At the HSE06 on r2SCAN geometries level, an In atom (neighbours O at 2.12, 2.14, 2.16, 2.16, 2.25 and 2.33 Å; nearest metal Ga at 3.08 Å; 4.63 Å from the defect) at an O vacancy (charge +1; the missing O was bonded to 1 In, 1 Ga and 1 Zn; nearest metals Ga at 1.7 Å, In at 2.2 Å, Zn at 3.0 Å, Zn at 3.4 Å and Zn at 3.8 Å) in low-density a-InGaZnO4 (ρ = 5.24 g/cm³) (remark: a learned potential made the glass; this form is never the stable one in HSE06) shows a s-orbital spin population in the atom's PAW sphere of -0.001 electrons, a p-orbital spin population in the atom's PAW sphere of -0.001 electrons and an on-site d spin population (PAW sphere) of 0.000 electrons.